Computed values

With DFT-LDA, we obtain for an atomically thin sheet of tin copper oxide (SnCuO2) (P4mm) (1 layer thick) (remark: doubtful) a density of states within about 0.2 eV of the Fermi level of 0.248 states/eV per atom. Calculations on the (11-20) surface of γ-MoC (t_film = 4.4 Å) with GGA-PBEsol yield a density of states within about 0.2 eV of the Fermi level of 0.659 states/eV per atom. Calculations on the (11-20) surface of FeCo2 (P-6m2) (7.3 Å film) with GGA-PBEsol yield a density of states within about 0.2 eV of the Fermi level of 0.922 states/eV per atom, a spin polarisation near the Fermi level of -63.12 % and a largest spin moment on one atom of 2.894 μB.